First-principles data

Calculations on an interstitial Sb atom (Sb_i) in Ni2Si (Pnma) with PBEsol on r2SCAN geometries (remark: not checked against measurements; it pushes an atom of Si off its site) yield a heat of solution of Sb from bulk antimony of 5.43 eV.

With optB86b-vdW on r2SCAN geometries, we obtain for La incorporated on the Ti sublattice (La_Ti) in Ti2AlN (P63/mmc) (remark: not checked against measurements) a solution energy of La relative to bulk La and bulk Ti of 3.45 eV.